DFT results

Ni3Te2Se4(110) surface (space group C2/m, no. 12), 14.4 Å thin film by HSEsol => work function φ 5.47 eV